Simulation summary

Cs2SrCaAs2 (No. 115) / r2SCAN+rVV10 / energy of formation: -1.04 eV per atom
C20H34N4O18U2 (P-1) / r2SCAN+rVV10 / nearest neighbours (H–O): 0.99 Å / nearest neighbours (N–H): 1.04 Å / nearest neighbours (H–C): 1.09 Å / nearest neighbours (C–O): 1.24 Å / nearest neighbours (N–C): 1.46 Å / nearest neighbours (U–O): 1.78 Å
ZnMnSnSe4 (No. 74) / r2SCAN meta-GGA (remark: metallic, and in good metals electrons carry most of the heat) / bulk over shear modulus: 2.42 / longitudinal sound speed: 4.18 km/s / transverse sound speed: 2.16 km/s / mean sound speed: 2.42 km/s / Debye temperature: 250 K / minimum lattice thermal conductivity: 0.57 W/(m K)
HfZr3Pt2 (No. 99) / r2SCAN meta-GGA / computed band gap with spin-orbit coupling: 0.00 eV
HfPd2Bi (No. 123) / r2SCAN meta-GGA / quadrupole coupling size (Pd): 123 MHz / highest NQR line (Pd): 36.8 MHz / field gradient Vzz (Bi): -47.1 ×10²¹ V/m² / field gradient's asymmetry (Bi): 0.00 / quadrupole coupling size (Bi): 481 MHz / highest NQR line (Bi): 80.2 MHz
Hf2TaNbC4 (P2/m) / r2SCAN meta-GGA / interband ε2 (3 eV): 11 / interband ε2 (5 eV): 15
C13H12ClNO (No. 4) / HSE06 hybrid DFT / computed band gap: 2.77 eV
LiMgScBr6 (P-31c) / r2SCAN+rVV10 / electron density of states mass: 13 m_e / effective density of conduction states at 300 K: 1.1e+21 per cm³ / distance to the next conduction band: 0.00 eV / hole mass: 1.4 m_e / hole density of states mass: 2.5 m_e / effective density of valence states at 300 K: 9.9e+19 per cm³